Simulation summary

TiZr₂N [Immm] | RPA@r2SCAN | ΔH_f: -0.97 eV atom⁻¹
Ba₂Mg₄GaSn₃ [P4̄m2] | MGGAC | near-Fermi-level density of states (DOS, window half-width ≈ 0.2 eV): 0.355 states/eV per atom
InSb [P4₂/mnm] | r²SCAN | volumetric mass density: 5.279 g cm⁻³ | mean nearest-neighbour (NN) spacing: 2.824 Å | lattice parameter along the a axis: 8.005 Å | c-axis lattice parameter: 4.645 Å | avg. NN distance at the In site (4 neighbors): 2.845 Å [observed: InSb (cubic, F-43m): density = 5.789 g/cm³ (single crystal, 298 K)]
InSc₂Al₄N₇ [R3m], biaxial ε_∥ = +1%, (0001) plane | evGW0@r2SCAN | theoretical min. direct gap: 2.828 eV
Al₅Ga₃As₆Sb₂ [Cm] | HSE | theoretical min. direct gap: 1.075 eV
In₄Ga₂Sb₃As₃ [P4̄m2] | GGA-PBEsol | lowest ω_opt(Γ) (< 0 if imaginary): 29.05 cm-1
Hf₄Ni₃Zn [P4/mmm] | mBEEF | near-Fermi-level density of states (DOS, window half-width ≈ 0.2 eV): 0.719 states/eV per atom
Ba₂Ni₂Sn [C2/c] | r²SCAN | near-Fermi-level density of states (DOS, window half-width ≈ 0.2 eV): 0.773 states/eV per atom
CaH2 [Fm-3m] | r2SCAN0 | theoretical E_g: 2.00 eV
Cs₂LiNF₆ [Fm3̄m] | G0W0+BSE | E_B of the lowest-lying direct exciton: 2.426 eV | energy of the first bright exciton: 3.564 eV | refractive index at λ = 589 nm from the Bethe–Salpeter equation: 1.796
Ca₂TaO₃ [Immm], 8 GPa | AM05 | near-Fermi-level density of states (DOS, window half-width ≈ 0.2 eV): 0.357 states/eV per atom
Y₆FeBi₂ [P6̄2m] | optB86b-vdW+U+SOC | near-Fermi-level density of states (DOS, window half-width ≈ 0.2 eV): 1.024 states/eV per atom | highest spin moment of any atom: 1.179 μB | largest orbital moment magnitude on any atom: 0.049 μB
Zr₂InN MAX phase, under uniaxial strain of +1% in the [0001] direction, other dimensions fixed | r²SCAN | mean nearest-neighbour (NN) spacing: 2.495 Å | shortest Zr nearest-neighbour distance: 2.279 Å | longest center-to-vertex distance in the Zr coordination polyhedron: 2.279 Å
Ca₂PdAu₃Ga₂ [P3m1] | r²SCAN | theoretical E_g: 0.00 eV
C₁₆H₁₁BrO [P1] | HSE06+D3(BJ) (remark: doubtful) | average electron effective mass: 5.20 mₑ
NbW₂MoS₈ [P3m1], -1.2% [11̄00] uniaxial strain | r2SCAN+rVV10 | near-Fermi-level density of states (DOS, window half-width ≈ 0.4 eV): 0.194 states/eV per atom | strain energy E_s: 1.757 meV atom⁻¹ | σ_uniaxial (tensile > 0): -2.556 GPa